First-principles data

Q: What does PBEsol give for tetragonal CsInCl4 [P42/nmc, #137]?
A: The lattice constant a is 7.186 Å, the lattice constant c is 8.750 Å, the density is 2.863 g/cm³, the mean distance to the nearest neighbour is 2.563 Å, the shortest distance from In to its first shell of neighbours is 2.366 Å and the longest distance from In to its first shell of neighbours is 2.366 Å.

Q: What does SevenNet-l3i5 (machine-learned potential) give for orthorhombic WMo2 [Fmmm, #69] (-1.5% isotropic strain within the (001) plane)?
A: The volume is 15.9 Å³ per atom.

Task: estimate the PBE result for CsCl-type IrGa (using the IrAl cell parameters) (remark: doubtful: differences from other cells or methods may come from unequal k-meshes, smearings or other settings).
Answer: shear modulus (Hill average) 64.50 GPa, Young's modulus (Hill average) 179.1 GPa, elastic constant C11 334.0 GPa, elastic constant C12 233.9 GPa, elastic constant C44 76.46 GPa and Poisson's ratio (Hill average) 0.388

Task: estimate the LDA result for hexagonal WSnSe4 [P-6m2, #187] (+1.2% isotropic strain within the (0001) plane).
Answer: volume 21.9 Å³ per atom

Task: estimate the PBEsol result for hexagonal MnFe2Co [P-6m2, #187] (remark: doubtful).
Answer: density of states within about 0.2 eV of the Fermi level 1.150 states/eV per atom, mean Fermi velocity 3.030 10⁵ m/s, spin polarisation near the Fermi level -10.68 % and largest spin moment on one atom 1.242 μB

Task: estimate the PET-OMat-S (machine-learned potential) result for rhombohedral ordered Ga0.5Al0.5N [R-3m, #166] (at a pressure of 12 GPa).
Answer: volume 8.7 Å³ per atom

Task: estimate the MEAM (force field) result for 3C-carborundum.
Answer: bulk modulus 230 GPa
As measured, SiC (F-43m) has a bulk modulus of 211 GPa (B3, derived from elastic constants).

Task: estimate the PBEsol result for tetragonal Ca2SnTiO6 [P4/mmm, #123].
Answer: energy of formation -2.67 eV per atom

Q: What does r²SCAN+rVV10 give for tetragonal BaPbHf2O6 [P4/mmm, #123]?
A: The energy of formation is -3.25 eV per atom.

Q: What does r2SCAN give for tetragonal Cu2ZnHfSe4 [I-42m, #121]?
A: The volume is 22.9 Å³ per atom.

Task: estimate the GW (G₀W₀@PBEsol) result for trigonal Hf2SnO6 [P-3m1, #164].
Answer: calculated band gap 3.90 eV

Task: estimate the PBE+U result for Ca8MnSi2O14 [C2].
Answer: energy of formation -3.23 eV per atom

Task: estimate the PBEsol result for K2PdCl4 [P4/mmm].
Answer: mean electron mass 0.99 electron masses

Task: estimate the GFN1-xTB (tight binding) result for Ga3PAs2 [Cc].
Answer: energy relative to the Imm2 order -0.204 meV/atom

Q: What does LDA give for cubic calcium monotelluride [Fm-3m, #225] (using the PbTe cell parameters)?
A: The calculated smallest direct gap is 2.558 eV.

Q: What does PBEsol give for monoclinic ordered Hf0.5Zr0.5O2 [P21/c, #14] (+1.5% isotropic strain within the (001) plane)?
A: The calculated smallest direct gap is 3.620 eV.

Task: estimate the PBE+D3(BJ) result for trigonal TaWSe2Te2 [P3m1, #156].
Answer: lattice constant a 3.427 Å, lattice constant c 26.53 Å, density 9.571 g/cm³, mean distance to the nearest neighbour 2.647 Å, shortest distance from W to its first shell of neighbours 2.553 Å and longest distance from W to its first shell of neighbours 2.720 Å

Task: estimate the LDA (VWN) result for cubic terbium dihydride (remark: not the ground state).
Answer: net moment 1.96 μB per atom

Q: What does PBEsol give for a two-dimensional crystal of ordered W0.5Mo0.5Se2?
A: The ionization potential is 5.26 eV.

Q: What does PBE+D3(BJ) give for hexagonal K4GeCS6 [P-62m, #189] (remark: doubtful: it includes the strain energy of another functional's geometry)?
A: The energy of formation is -0.80 eV per atom.

Q: What does HSE06 give for Janus SnSSe [P3m1, #156] (at a pressure of 1 GPa)?
A: The calculated smallest direct gap is 1.802 eV.

Q: What does r²SCAN+rVV10 give for orthorhombic NiAg [Cmmm, #65] (remark: doubtful)?
A: The density of states within about 0.2 eV of the Fermi level is 0.876 states/eV per atom and the spin polarisation near the Fermi level is -61.80 %.

Task: estimate the PBEsol result for orthorhombic ordered CsPbCl0.5Br2.5 [Fmm2, #42] (-0.8% isotropic strain within the (010) plane).
Answer: hole mass (harmonic mean over directions) 0.224 m_e, energy relative to the unstrained cell 0.619 meV/atom and mean in-plane stress, positive in tension -0.315 GPa

Task: estimate the PET-MAD-S 1.6 (machine-learned potential) result for rhombohedral ordered AlP0.4As0.6 [R3m, #160].
Answer: volume 21.9 Å³ per atom

Task: estimate the MACE-MPA-0 (machine-learned potential) result for Sn5S3Se2 [R-3m].
Answer: energy of formation -0.41 eV per atom

Q: What does PBEsol give for orthorhombic MgW [Cmmm, #65] (+1.5% biaxial strain parallel to (001), zero out-of-plane strain)?
A: The mean distance to the nearest neighbour is 2.738 Å, the shortest distance from Mg to its first shell of neighbours is 2.738 Å and the longest distance from Mg to its first shell of neighbours is 3.394 Å.

Task: estimate the PBEsol result for trigonal ordered Sn0.5Si0.5C [P3m1, #156].
Answer: hole mass (harmonic mean over directions) 0.439 m_e

Task: estimate the HSE06@PBE result for orthorhombic ZrSi2O6 [C222, #21].
Answer: calculated smallest direct gap 7.012 eV

Q: What does HSE06@PBE give for cubic HAlO2 [Pa-3, #205] (+1.6% [001] uniaxial strain)?
A: The calculated smallest direct gap is 7.251 eV.

Task: estimate the PBEsol result for hcp columbium.
Answer: density of states within about 0.2 eV of the Fermi level 1.404 states/eV per atom

Task: estimate the HSE06@PBE result for monoclinic ordered In0.5Ga0.5P0.5As0.5 [Cm, #8].
Answer: calculated smallest direct gap 0.778 eV

Q: What does PBEsol give for monoclinic ZrWAl6 [C2/m, #12]?
A: The shortest distance from W to its first shell of neighbours is 2.677 Å and the longest distance from W to its first shell of neighbours is 2.886 Å.